Q: What does r2SCAN+rVV10//rev-vdW-DF2 give for the reaction Ru(Cp)* + H* → Ru* + CpH* on Ru(10-11) (remark: this method puts whole depositions too far uphill)?
A: The reaction energy for separately adsorbed reactants and products is 0.47 eV.

Q: What does r2SCAN-D4/SMD//B3LYP-D4 give for the aqueous cleavage of the Si-N bond of Si(NH2)(OH)2-N(SiH3)2 (a cluster model of silicon nitride) by acid hydrolysis with H3O⁺ (3 further explicit waters, etchant at 1 mol/L, associative path) (remark: this method missed its lab check; ωB97M-V's Si-N barriers are far below those from measured etch rates)?
A: The activation free energy at 25 °C (largest rise from the reactants or any earlier minimum) is 28.5 kJ mol⁻¹ and the decadic logarithm of the Eyring–Polanyi rate per bond in s⁻¹ at 25 °C with etchant at 1 mol dm⁻³ is 7.8.

Q: What does ωB97M-V//ωB97X-D3(BJ) give for the gas-phase dissociation AlH(OEt)⁻ → AlH⁻ + OEt (remark: not checked against measurements; a structure keeps a stray imaginary mode)?
A: The fragmentation energy at 0 K is 4.39 eV.

Q: What does transition-state theory on optB88-vdW//r2SCAN+rVV10 give for the reaction [C5H7O2]* + Hf(NMe2)4 → NMe2* + [C5H7O2]Hf(NMe2)3* (Hf(NMe2)4 = tetrakis(dimethylamido)hafnium) at a full inhibitor layer of acetylacetone (enol) (bound by Hacac + OH* → C5H7O2* + H2O; 2.0 per nm²), less one molecule per cell, on amorphous TiO2 surface with an OH density of 4.1 nm⁻² (1.46 nm² surface unit cell, gas-phase pressure of 10 Pa) (remark: not checked against measurements; from a constrained structure, not a true saddle; one patch of a glass that a learned potential made; the product can fall back, so it assumes a further step that takes 1 s; with estimated vibrations)?
A: The log₁₀ of the net reaction rate per surface site (s⁻¹) at 150 °C, side reactions ignored is -4.7, the log₁₀ of the net reaction rate per surface site (s⁻¹) at 250 °C, side reactions ignored is -5.9 and the log₁₀ of the net reaction rate per surface site (s⁻¹) at 350 °C, side reactions ignored is -8.2.

Q: What does HSE06-D3//r2SCAN+rVV10 give for OsO4 adsorbed on the hydroxylated (0001) surface of α-Al2O3, with 15.3 bridging OH groups per nm² (molecularly adsorbed at 0.73 per nm²) (remark: not checked against measurements)?
A: The adsorption energy E_ads (negative = exothermic) is -0.72 eV.

Task: estimate the HSE06 on r2SCAN geometries result for an O atom (bonded to 1 In and 3 Zn; 3.07 Å from the defect) at an O vacancy (charge 0; the missing O was bonded to 1 In, 1 Ga and 2 Zn; nearest metals Ga at 1.5 Å, In at 2.0 Å, Zn at 2.1 Å, Zn at 2.8 Å and Zn at 2.9 Å) in a-InGaZnO (In:Ga:Zn = 5:1:6) (remark: such values missed their lab check; a learned potential made the glass).
Answer: ¹⁷O QCC (C_Q) 2.33 MHz

Task: estimate the r2SCAN + Boltzmann transport with electron-phonon scattering result for NiAs-type PtSb (remark: this method missed its lab check).
Answer: electron-phonon resistivity at 295 K along [100] 16.9 micro-ohm cm, ρph along the c axis at 295 K 20.8 micro-ohm cm, phonon-limited resistivity 3/Tr(σ) at 295 K 18.1 micro-ohm cm and electron mean free path λ at 295 K, from the ρλ product and the phonon-limited resistivity 5.98 nm

Task: estimate the r2SCAN+rVV10//rev-vdW-DF2 result for the reaction Ta(N(CH3)2)(NH)* → Ta(N(CH3)2)N* + H* on N-terminated ε-TaN(10-11) (remark: the same calculation in rev-vdW-DF2 missed its lab check).
Answer: reaction barrier measured from the adsorbed reactant 0.75 eV

Task: estimate the r2SCAN+rVV10 result for a Cl atom (in CH3Cl2Si; bonded to Si; one of 2 alike) of reacted SiMeCl3 (split into CH3Cl2Si (on Si) and Cl (on Si)) on bare Si(100), with buckled dimers (p(2×2)) (coverage 0.85 per nm²) (remark: other products may be lower).
Answer: length of the Cl–Si bond 2.06 Å and vertical position with respect to the top non-H surface atom prior to adsorption 2.5 Å

Q: What does ωB97M-V//PBE0-D3(BJ) give for the gas-phase reaction Ta(NtBu)(OEt)3 → Ta(NtBu)(OEt)2 + OEt (remark: not checked against measurements)?
A: The bond-breaking enthalpy at 298 K is 466.6 kJ mol⁻¹, the reaction Gibbs energy, ΔrG, at T = 298 K and p = 1 bar is 402 kJ mol⁻¹, the reaction Gibbs energy, ΔrG, at T = 500 K and p = 1 bar is 355 kJ mol⁻¹ and the reaction Gibbs energy, ΔrG, at T = 700 K and p = 1 bar is 309 kJ mol⁻¹.

Task: estimate the r2SCAN-D4//ωB97X-D3(BJ) result for gaseous TiOCl2 (name: dichlorooxotitanium) (remark: not checked against measurements).
Answer: VIE 11.15 eV, IP_ad 10.90 eV, vertical electron affinity 2.14 eV, adiabatic electron affinity EA_ad 2.42 eV and first VDE of the corresponding monoanion 2.66 eV

Task: estimate the r2SCAN ΔSCF on r2SCAN+rVV10 geometries result for a surface Mo atom (bonded to 10 Mo, and to B and Cl of the adsorbate; level with the adsorbate-free surface's top heavy atom; one of 2 alike) beside the adsorbed product of the step BCl3 → BCl2* + Cl* on clean (110) surface of molybdenum (θ = 0.89 nm⁻²) (remark: its lab check passed, but had no case like this; the product may have lower forms).
Answer: binding energy Eb of the molybdenum 3d5/2 level with respect to the Fermi energy after calibration to one experimental line 227.76 eV, binding energy offset of the molybdenum 3d5/2 photoemission peak from the substrate's own peak -0.14 eV, Mo 3d5/2 CLS in the initial-state approximation, relative to the substrate peak -0.03 eV and final-state contribution to the Mo 3d5/2 core-level shift relative to the substrate peak -0.11 eV